First-principles data

* porous organosilica glass (SiCOH) with Me/Si = 2/3 (simulation cell: Si27C18O45H54), one CO2 molecule, lowest-energy interstitial site of one cell, centre 2.5 Å from the nearest pristine host atom, shortest contact with the host C···H 2.78 Å, static configuration: r2SCAN+rVV10 (remark: the glass is a bond-switching model) total Bader charge of the molecule -0.01 e, greatest distance between bonded atoms of the molecule 1.170 angstrom, largest single-atom displacement of the glass network 0.36 angstrom, deformation energy of the glass 0.03 eV
* amorphous SiO2 of ordinary density, built by bond switching, one CH4 molecule, at one cell's lowest site, centred 2.83 Å from the nearest atom of the undisturbed glass, closest contact H to O 2.39 Å, at rest: r2SCAN+rVV10 (remark: the glass is a bond-switching model) total Bader charge of the molecule 0.01 e, greatest distance between bonded atoms of the molecule 1.092 angstrom, largest single-atom displacement of the glass network 0.15 angstrom, deformation energy of the glass 0.03 eV